Computed values

| formula | space group | case | theory | remark | result |
|---|---|---|---|---|---|
| Zr2InC MAX phase | No. 194 | - | GGA-PBEsol | - | near-Fermi-level density of states (DOS, window half-width ≈ 0.2 eV) 0.283 states/eV per atom |
| PbSi2C2Sn | P3m1 | on the lattice of GeSi2C2Sn | GGA-PBEsol | - | near-Fermi-level density of states (DOS, window half-width ≈ 0.2 eV) 0.266 states/eV per atom |
| Cu3 Ni2 | No. 12 | (001)-plane biaxial strain: -3% | GGA-PBEsol | doubtful: the average over energy may be far from the value at the Fermi level itself, and can even change the other way | near-Fermi-level density of states (DOS, window half-width ≈ 0.2 eV) 0.757 states/eV per atom |
| Al2B2N3Sb | Amm2 | - | revPBE | - | near-Fermi-level density of states (DOS, window half-width ≈ 0.2 eV) 0.173 states/eV per atom |
| C1 Ge1 Sn1 V1 | No. 160 | - | r2SCAN+rVV10 | - | near-Fermi-level density of states (DOS, window half-width ≈ 0.2 eV) 0.502 states/eV per atom; ⟨v_F⟩ 5.897 10⁵ m/s |
| Ga2 N1 P1 | No. 160 | uniaxial strain ε = -2.4% along [0001] | LDA | - | near-Fermi-level density of states (DOS, window half-width ≈ 0.2 eV) 0.063 states/eV per atom; E(ε) − E(0) 6.200 meV/atom; uniaxial stress (tension positive) -5.576 GPa |
| Sn1 Ti3 | No. 63 | uniaxially strained by +2% along [010], zero transverse strain | r²SCAN | - | near-Fermi-level density of states (DOS, window half-width ≈ 0.2 eV) 0.867 states/eV per atom; E(ε) − E(0) 3.570 meV/atom; uniaxial stress (tension positive) 3.761 GPa |
| Hf2 N3 Ti1 | No. 71 | (010) plane strained biaxially by +3%, remaining dimensions unchanged | GGA-PBEsol | - | near-Fermi-level density of states (DOS, window half-width ≈ 0.2 eV) 0.392 states/eV per atom; E(ε) − E(0) 37.61 meV/atom; mean in-plane stress (negative in compression) 17.42 GPa |